Formula  System  Theory  Isotropic ¹³C hyperfine coupling a [MHz]  Axial ¹³C hyperfine coupling b (A∥ = a + 2b) [MHz]  Net spin on the atom (in its Voronoi cell) [electrons]
4H-SiC  C–Ti complex (CSi–TiSi), 4H polytype, charge -1, spin 1/2, on the quasi-cubic site of Si and the quasi-cubic site of Si, about C1 symmetry, nucleus: C with 4 C at 1.60 to 1.68 Å, part of the defect, 3.1 Å from the atom with the most spin  DD-PBE0 on HSE06 geometries  78.3  1.97  0.026
cubic diamond (C)  Na substitutional (NaC), charge -1, spin 1, about C2v symmetry, nucleus: C with 3 C at 1.47 to 1.48 Å and 1 Na at 1.87 Å, with the most spin, mean of 2 alike  DD-PBE0 on HSE06 geometries  39.1  35.4  0.559